compound	expt.	theory	remark	result
Co3Pt deposited on a-HfO2	-	r2SCAN meta-GGA	a learned potential made the glass; this method failed a lab check: effective work function on HfO₂	effective gate work function φ_m,eff 4.523 eV
P63/mmc V2AlC(10-10) grown on F-43m NbFeSb(110)	-	r²SCAN+rVV10	this method failed a lab check: work of separation	W_sep 2.33 J/m²
ZrN/c-BN(001) metal-semiconductor junction	-	r2SCAN meta-GGA	-	specific interface energy γ_i 3.25 J/m²
I4/mmm Bi2O2Se(101) grown on P-3m1 SnSe2(0001)	-	r²SCAN+rVV10	-	W_sep 0.31 J/m²; closest atomic contact across the interface 3.31 Å; interfacial dipole shift -0.86 eV
amorphous SiO2 on InAlAs2	-	dielectric-dependent PBE0	a learned potential made the glass; this method failed its lab check	theoretical E_g (insulator) 9.830 eV
Pt(001) on TiO2(101) (rutile structure)	Pt on TiO2: Schottky barrier for electrons = 0.73 eV (8 nm thin film, I-V)	r²SCAN+rVV10 with HSE06 band edges	-	Schottky barrier to the conduction band 1.03 eV
TiGa3/β-Ga2O3(-201) metal-semiconductor junction	-	r2SCAN meta-GGA	-	specific interface energy γ_i 0.59 J/m²
Fd-3m ZrMo2(100) on P-62m TaN(10-11)	-	r²SCAN+rVV10	-	W_sep 4.10 J/m²; closest atomic contact across the interface 2.04 Å; Φ(film) − Φ(substrate) -0.53 eV
a-Zr0.8La0.2O1.63N0.18/GaN gate stack	-	r²SCAN with hybrid band edges	a learned potential made the glass; this method failed a lab check: barrier for electrons	conduction band offset (CBO, the insulator minus the semiconductor) 1.146 eV
P-4m2 InGaSb2(112) [zincblende (110)] on top of F-43m InAs(110), lattice match 2	-	HSE06 hybrid DFT	not checked against measurements	barrier height for holes going from the film to the substrate 0.71 eV; barrier height for electrons going from the substrate to the film 0.54 eV
Fm-3m Pt(100)/Fm-3m RbI(100) Schottky contact	-	r²SCAN+rVV10 with HSE06 band edges	this method failed a lab check: a barrier's change between two metals on one substrate	Schottky barrier to the conduction band 1.76 eV; Schottky barrier to the valence band 2.85 eV
Pnma MoGe2(101) on P-4m2 InGaAs2(100) [zincblende (110)]	-	r²SCAN+rVV10	this method failed a lab check: work of separation	W_sep 1.76 J/m²
Mo3V deposited on a-Al2O3	-	r²SCAN with HSE06 band edges	a learned potential made the glass; doubtful	Schottky barrier to the valence band 4.352 eV
Mo(110) on a spinel-type MgGa2O4(001) substrate	-	r²SCAN+rVV10	-	interfacial distance 1.83 Å
a-La0.6Al0.4O1.5/InGaSb2 gate stack	-	r2SCAN meta-GGA	a learned potential made the glass; this method failed its lab check	insulator mass density ρ 5.110 g/cm^3; ε_inf (insulator) 3.589
I41/amd TbAsO4(100) grown on P3221 CaIr2P2(10-10)	-	r²SCAN+rVV10	-	W_sep 1.12 J/m²; closest atomic contact across the interface 2.34 Å; interfacial dipole shift 0.41 eV
PdBi2 on Ge(001)	-	r2SCAN meta-GGA	-	specific interface energy γ_i 0.65 J/m²
NaTaO3/KxNa1−xNbO3 (x = 0.5) heterostructure on a (001) K0.5Na0.5NbO3 substrate	-	a dielectric-dependent hybrid + spin-orbit coupling	-	barrier height for holes going from the first layer to the second layer -0.269 eV; theoretical bandgap of the first layer 4.272 eV; theoretical bandgap of the second layer 3.067 eV
largely disordered Al3Pt deposited on a-Al2O3	-	r2SCAN meta-GGA	a learned potential made the glass	Φ_m of the separated electrode 4.158 eV; unrelaxed work of separation 2.216 J/m²
Ni2In3/InP(110) metal-semiconductor junction	-	r2SCAN meta-GGA	-	specific interface energy γ_i 0.83 J/m²
ZrRu2 on AlGaN2(0001)	-	r²SCAN with HSE06 band edges	this method failed its lab check	Schottky barrier to the conduction band 0.95 eV; Schottky barrier to the valence band 3.23 eV
RuAl(110) on a Sn-terminated 211 MAX-type Zr2SnC(0001) substrate	-	r²SCAN+rVV10	-	W_sep 3.23 J/m²; W_adh (upper limit 2 × metal surface energy) 3.23 J/m²; Young–Dupré contact angle 79 °; interfacial distance 2.33 Å
Cu(111) on a delafossite-type CuAlO2(01−12) substrate	-	r²SCAN+rVV10 with HSE06 band edges	-	Schottky barrier to the conduction band 1.65 eV
AlxGa1−xAs (x = 0.0625)/Al0.5Ga0.5As0.6875P0.3125 heterostructure on a (001) GaAs substrate	-	HSE06 + spin-orbit coupling	-	barrier height for electrons going from the first layer to the second layer 0.164 eV; barrier height for holes going from the first layer to the second layer 0.349 eV; theoretical bandgap of the first layer 1.373 eV; theoretical bandgap of the second layer 1.886 eV